Computed values

## Mn1 O4 Rb2 (No. 62)
r2SCAN+U results
magnetization M: 0.1 Bohr magnetons per atom

## C2 Nb4 Ni1 S4 (No. 10)
r2SCAN results
magnetization M: 0.0 Bohr magnetons per atom

## Am1 O6 Os1 Ra2 (No. 225)
r2SCAN results
magnetization M: 0.3 Bohr magnetons per atom

## At1 O7 Sr3 (No. 8)
r2SCAN results
magnetization M: 0.1 Bohr magnetons per atom

## Ge6 Os7 U4 (No. 229)
r2SCAN results
magnetization M: 0.4 Bohr magnetons per atom

## RbLiPuCl5 (C2/c)
r2SCAN+rVV10 results
magnetization M: 0.6 Bohr magnetons per atom

## P3 Sr2 U1 (No. 12)
r2SCAN+rVV10 results
magnetization M: 0.0 Bohr magnetons per atom

## Bi1 Co1 O5 Pa1 (No. 15)
r2SCAN+U results
magnetization M: 0.0 Bohr magnetons per atom

## Ni6 Sr1 Y12 (No. 204)
r2SCAN results
magnetization M: 0.0 Bohr magnetons per atom

## In3 Sn1 Ti12 (No. 47)
r2SCAN results
magnetization M: 0.9 Bohr magnetons per atom

## Cu1 F12 Pt2 (No. 2)
r2SCAN+U+rVV10 results
magnetization M: 0.2 Bohr magnetons per atom

## Ba2 O6 Pu1 Ta1 (No. 12)
r2SCAN+U results
magnetization M: 0.0 Bohr magnetons per atom

## Ba2 Fe1 S5 Sb1 (No. 62)
r2SCAN+rVV10 results
magnetization M: 0.0 Bohr magnetons per atom

## Cr5 Mn1 Ta6 (No. 71)
r2SCAN results
magnetization M: 0.3 Bohr magnetons per atom

## Cl6 Li3 V1 (No. 5)
r2SCAN+U results
magnetization M: 0.2 Bohr magnetons per atom

## CrV5O12 (C2)
r2SCAN+U results
magnetization M: 0.4 Bohr magnetons per atom